With HSE, we obtain for a gallium-for-indium substitution adjacent to a gallium-for-indium substitution in bixbyite In$_2$O$_3$ (charge +1, spin 1/2, on the In site with 6 O at a mean 2.18 Å and the In site with 6 O at a mean 2.19 Å, about C1 symmetry, nucleus: O with 1 Ga at 2.08 Å and 2 In at 2.19 to 2.31 Å, with the most spin) an isotropic ¹⁷O hyperfine coupling a of -49.1 MHz, an axial ¹⁷O hyperfine coupling b (A∥ = a + 2b) of -125 MHz, a quadrupole coupling eQVzz/h of ¹⁷O of -13.1 MHz, a field-gradient asymmetry η of 0.14, a net spin on the atom (in its Voronoi cell) of 0.836 electrons and a net s spin on the atom (in its PAW sphere) of 0.012 electrons.

With PBE0-D3(BJ)//ωB97X-D3(BJ), we obtain for the ligand redistribution MoO$_2$F$_2$(g) + SiH(CH$_3$)$_3$(g) → MoH(O)$_2$F(g) + SiF(CH$_3$)$_3$(g) (remark: not checked against measurements) an activation enthalpy at 298 K (from separated reactants, singlet path) of 39.9 kJ/mol.

With r2SCAN with half a core hole, we obtain for a hydroxyl's O at interstitial H (charge +1) in non-crystalline In–Ga–Zn oxide with [In]:[Ga]:[Zn] = 2:3:1 (remark: such values missed their lab check; a learned potential made the glass; some sites aren't minima in HSE06; some sites include a lasting rearrangement of the glass) a shift of the centroid of the O K-edge absorption (relative to the same atom without the defect, mean over the 6 sites where it's bonded to 3 In) of 1.45 eV, a shift of the centroid of the O K-edge absorption (relative to the same atom without the defect, mean over the 9 sites where it's bonded to 1 In and 1 Ga) of 1.36 eV, a shift of the centroid of the O K-edge absorption (relative to the same atom without the defect, mean over the 3 sites where it's bonded to 1 In and 2 Ga) of 1.54 eV and a shift of the centroid of the O K-edge absorption (relative to the same atom without the defect, mean over the 4 sites where it's bonded to 1 In, 1 Ga and 1 Zn) of 1.22 eV.

With HSE06 ΔSCF, we obtain for an O atom (bonded to 1 N at 1.31 Å and 1 Al at 1.80 Å with an angle of 125°; bonded to the added N; 2.8 Å into the amorphous Al2O3 from the interface) at an O vacancy with added N (charge +4; spin moment 1 μB; 1.5 Å into the amorphous Al2O3 from the interface) in a stack of amorphous Al2O3 on amorphous InGaZnO4 (remark: atoms' shifts narrowly missed their lab check; one small model of the interface; the mean of any spin-split line; includes a wider rearrangement of the stack; an unsure alignment; atoms move off their sites) a core-level O 1s binding-energy shift (relative to the same atom without the defect) of 2.46 eV.

With HISS, we obtain for a bismuth-for-yttrium substitution in bixbyite Y$_2$O$_3$ (on the Y site with 6 O neighbours at a mean 2.28 Å, net spin 0 μB at charge -2 and 1 μB at charge -3, in a metastable form at charge -3) (remark: one charge is never the lowest (negative U); such values missed their lab check) a vertical photoionization energy (electron release from charge -3) of 1.68 eV.

With HSE06-D3(BJ), we obtain for the band of the O-H stretch of OH bonded to two Zr (4 modes per cell) on hydroxylated (001) face of monoclinic-phase ZrO$_2$ with bridge-bonded OH at an areal density of 7.5 nm⁻² (1.1 nm² cell) (remark: such values missed their lab check in r2SCAN+rVV10) a harmonic wavenumber (intensity-weighted mean) of 3878 cm-1.

Calculations on antipolar orthorhombic (Pbca) ZrO2 with S on 3.12% of the anion sites (stress-free, Zr32O62S2 cell) with r2SCAN+rVV10 yield a mean Bader charge of Zr of 2.67 e, a mean Bader charge of O of -1.34 e and a mean Bader charge of S of -1.13 e.

Calculations on cubic BeCu in Pm$\bar{3}$m, no. 221 (in shear on (112) along [-1-11], other stresses relaxed) with r²SCAN (remark: the structure may change to another form before the highest stress) yield a stiffness of the softest long-wavelength acoustic wave (at 28% shear strain) of 11.4 GPa.

With HSE06 ΔSCF on r2SCAN+rVV10 geometries, we obtain for a C atom (bonded to 3 H and Si; one of 3 alike) of intact adsorbed SiMe3(NMe2) on 4H-SiC (11$\bar{2}$0), clean (coverage 0.93 per nm²) (remark: its lab check passed, but had no case like this; at best metastable, as a reacted form is lower) a core-level C 1s binding energy (from the vacuum level of the adsorbate-free surface, calibrated to one measured line) of 289.96 eV and a core-level C 1s binding-energy shift (relative to the substrate's own line) of 2.06 eV.

Calculations on the reaction Si2H6(g) → SiH3* + SiH3* (dissociative adsorption; SiH3 goes to the Ga atom and SiH3 to the P atom) at the two atoms of one dimer (bare Ga and bare P) on clean GaP(001)-2×4 with heterodimers (2.36 nm² cell) with r2SCAN+rVV10 (remark: this method missed its lab check on barriers; the path's product lies well above the lowest) yield an activation barrier (from the adsorbed state) of 1.00 eV, a transition-state energy (relative to the separated reactants) of 0.57 eV, a reverse barrier of 0.52 eV and an overall barrier (largest rise from any state to a later one) of 1.00 eV.

Calculations on a V_O + NH complex near the a-La$_2$O$_3$/a-SiO$_2$ interface (1.8 Å into the amorphous La2O3 from interface 1) with r²SCAN (remark: one site in one model; a metastable level in HSE06; the glass itself may hold the carrier; the same calculation in HSE06 missed its lab check) yield a transition level above valence band of amorphous La2O3 (+1/0) of 0.53 eV and a transition level above valence band of amorphous La2O3 (0/-1) of 3.54 eV.

With r²SCAN, we obtain for a Ga atom (bonded to 4 O; 3.61 Å from the defect) at an O vacancy (charge 0; the missing O was bonded to 3 Ga; nearest metals Ga at 1.4 Å, Ga at 1.6 Å, Ga at 2.6 Å, Ga at 3.3 Å and Ga at 3.3 Å) in amorphous Ga-Zn oxide (Ga:Zn = 5:1) (remark: not checked against measurements; a learned potential made the glass; includes a lasting rearrangement of the glass; with the core hole its sign may differ) an initial-state Ga 1s binding-energy shift (relative to its element's mean in the defect-free film) of 0.20 eV and an initial-state Ga 1s binding-energy shift (relative to the same atom without the defect) of -0.20 eV.

With GGA-PBEsol, we obtain for zinc-blende-type Al$_{0.75}$Sc$_{0.25}$N alloyed with Zn and Zr at cation fractions of 4.17% and 4.17%, respectively (stress-free, one quasi-random Al32Sc12Zr2Zn2N48 cell) (remark: not checked against measurements) a lattice constant a of 4.526 Å.

Calculations on the elementary step cyclo[CH(SiH)CHCHCHCH]* → (Cp)* + SiH* on Mo/Si-terminated (110) tetragonal MoSi$_2$ with r2SCAN+rVV10//rev-vdW-DF2 (remark: not checked against measurements) yield a reaction energy (each species adsorbed separately) of -0.02 eV.

With HSE, we obtain for oxygen-vacancy–fluorine complex near the interface of an amorphous ZrO$_2$ film on amorphous Al$_2$O$_3$ (0.1 Å into the amorphous Al2O3 from interface 1) (remark: one site in one model; a metastable level; the glass itself may hold the carrier; this method missed its lab check) a transition level above valence band of amorphous ZrO2 (0/-1) of 4.58 eV.

Calculations on an N atom (in C8H24N4Ta; bonded to 2 C and Ta, and to Hf of the surface; one of 2 alike) of the adsorbed product of the step Ta(NMe2)5 → Ta(NMe2)4* + NMe2* on bare monoclinic HfO2(-111) (coverage 0.76 per nm²) with PBEsol ΔSCF on r2SCAN+rVV10 geometries (remark: its lab check passed, but had no case like this; the product may have lower forms) yield a core-level N 1s binding energy (from the vacuum level of the adsorbate-free surface, calibrated to one measured line) of 403.62 eV.